DFT results

Calculations on cubic perovskite SnPbO3 with DFT-PBE yield a mean electron mass of 0.23 electron masses.
With DFT-PBEsol, we obtain for tetragonal SnHfSrBaO6 [P4_2/m, no. 84] a mean electron mass of 0.36 electron masses.